First-principles data

Task: estimate the r²SCAN result for HgAl2PbBr4 in C2/m.
Answer: average Al-site bond length (8 nearest neighbors) 3.292 Å